{"formula": "Cd2ZnTe2Se", "sg": "Imm2", "xc": "r²SCAN", "rigidity modulus [GPa]": 17, "elastic modulus [GPa]": 46}
{"formula": "Ca16Sn15AsO48", "sg": "P-1", "xc": "r²SCAN", "rigidity modulus [GPa]": 88, "elastic modulus [GPa]": 225}
{"formula": "Pr4SbTe3", "sg": "I4/mmm", "xc": "r2SCAN+rVV10", "rigidity modulus [GPa]": 29, "elastic modulus [GPa]": 75}
{"formula": "TiTa3Co2", "sg": "Fmm2", "xc": "r²SCAN", "rigidity modulus [GPa]": 59, "elastic modulus [GPa]": 163}
{"formula": "ordered MnSn0.0625Si0.9375O3", "sg": "P1", "xc": "r2SCAN+U", "rigidity modulus [GPa]": 48, "elastic modulus [GPa]": 123}
{"formula": "SmNiGa4", "sg": "Cmcm", "xc": "r²SCAN", "rigidity modulus [GPa]": 53, "elastic modulus [GPa]": 134}
{"formula": "Mg4Rh3Ag", "sg": "R-3m", "xc": "r2SCAN+rVV10", "rigidity modulus [GPa]": 58, "elastic modulus [GPa]": 150}
{"formula": "tetragonal MoB", "xc": "PBEsol", "rigidity modulus [GPa]": 217, "elastic modulus [GPa]": 535, "observed": "Young's modulus = 345 GPa (α, 298 K)"}
{"formula": "BaThPd2P2", "sg": "P63/mmc", "xc": "r²SCAN", "rigidity modulus [GPa]": 43, "elastic modulus [GPa]": 111}
{"formula": "Sb4S3", "sg": "R-3m", "xc": "r2SCAN+D4", "rigidity modulus [GPa]": 18, "elastic modulus [GPa]": 45}
{"formula": "Cr7Se8", "sg": "C2/m", "xc": "r²SCAN", "rigidity modulus [GPa]": 32, "elastic modulus [GPa]": 84}
{"formula": "ThRhGa", "sg": "P-62m", "xc": "r²SCAN", "rigidity modulus [GPa]": 41, "elastic modulus [GPa]": 111}
{"formula": "TiSi17N24", "sg": "Pm", "xc": "r²SCAN", "rigidity modulus [GPa]": 120, "elastic modulus [GPa]": 310}
{"formula": "BiMgO3", "sg": "P21/c", "xc": "r²SCAN", "rigidity modulus [GPa]": 65, "elastic modulus [GPa]": 168}
{"formula": "PdSe", "sg": "P42/m", "xc": "r2SCAN+rVV10", "rigidity modulus [GPa]": 24, "elastic modulus [GPa]": 66}
{"formula": "GaAlO3", "sg": "R32", "xc": "r²SCAN", "rigidity modulus [GPa]": 129, "elastic modulus [GPa]": 330}